Computed values

- Si(110), with one H on each top Si atom versus amorphous SiO2 with 4.1 OH per nm², initial uptake of Si2H6 with no inhibitor, precursor partial pressure 10 Pa: transition-state theory on optB88-vdW//r2SCAN+rVV10 (no better than guessing on published processes) (remark: r2SCAN+rVV10 missed its lab check on sticking probabilities; first steps on ideal surfaces, not a film's selectivity; one patch of a glass that a learned potential made; the slab has a lower form; this approach missed its lab check on selectivity) log10 of the uptake rate on H-terminated Si(110) over that on SiO2 (400 °C) -8.7, log10 of the uptake rate on H-terminated Si(110) over that on SiO2 (500 °C) -7.4, log10 of the uptake rate on H-terminated Si(110) over that on SiO2 (600 °C) -6.4